Calculations on hexagonal Ni2CaSrP2 in P-6m2 with r²SCAN yield a formation energy per atom of -0.99 eV/atom.
Calculations on orthorhombic PtAc2BaO5 in Pnma with r²SCAN yield a formation energy per atom of -2.80 eV/atom.
With r²SCAN, we obtain for orthorhombic BeScB4 in Cmmm a formation energy per atom of -0.53 eV/atom.
With PBEsol, we obtain for La3NiN in Pnma a formation energy per atom of -0.69 eV/atom.
With r²SCAN, we obtain for Ni4P11 in Cm a formation energy per atom of -0.26 eV/atom.
Calculations on BiSiTe3 in R-3 with rev-vdW-DF2 yield a formation energy per atom of -0.16 eV/atom.
Calculations on rhombohedral V2ThK2O8 in R-3m with PBEsol yield a formation energy per atom of -2.71 eV/atom.
With r²SCAN, we obtain for fergusonite neodymium niobate a formation energy per atom of -3.40 eV/atom.
Calculations on trigonal Bi2Sb2Si2Se3 in P-3m1 with r2SCAN+D4 yield a formation energy per atom of -0.18 eV/atom.
With vdW-DF-cx, we obtain for NaCl-type tin antimonide a formation energy per atom of -0.02 eV/atom.
Calculations on tetragonal Cu3YSr3O8 in I4mm with r²SCAN yield a formation energy per atom of -2.17 eV/atom.
Calculations on orthorhombic AuCsTe in Pmma with r²SCAN yield a formation energy per atom of -0.83 eV/atom.
With PBE, we obtain for hexagonal BeRe3Ti3Si2 in P-62m a formation energy per atom of -0.60 eV/atom.
With r²SCAN, we obtain for tetragonal YLiS2 in I41/amd a formation energy per atom of -2.12 eV/atom.
Calculations on RhCuH4 in P4/mmm with r²SCAN yield a formation energy per atom of 0.12 eV/atom.
Calculations on trigonal Ag2Sr2Te in P-3m1 with r2SCAN+rVV10 yield a formation energy per atom of -0.94 eV/atom.
Calculations on Ca3UAs4 in I4/mmm with r2SCAN+rVV10 yield a formation energy per atom of -1.20 eV/atom.
With r2SCAN+rVV10, we obtain for rhombohedral BiAsSe3 in R3m a formation energy per atom of -0.23 eV/atom.
With r²SCAN, we obtain for tetragonal PbLi2SiS4 in I-42m a formation energy per atom of -1.09 eV/atom.
Calculations on tetragonal strontium squarate in P4/m with r²SCAN yield a formation energy per atom of -1.20 eV/atom.
With r²SCAN, we obtain for pyrite-type osmium dioxide a formation energy per atom of -0.97 eV/atom. When OsO2 (P42/mnm) is measured, the formation enthalpy is -70.4 kcal/mol (298 K).
With r²SCAN, we obtain for Ir2H in P-31m a formation energy per atom of 0.41 eV/atom.
Calculations on orthorhombic silver perrhenate in Cmcm with r²SCAN yield a formation energy per atom of -1.39 eV/atom. Experiment gives AgReO4 (I41/a) a formation enthalpy of -176 kcal/mol (298 K).
Calculations on orthorhombic cesium dibromoiodide in Cmcm with r2SCAN+rVV10 yield a formation energy per atom of -1.08 eV/atom.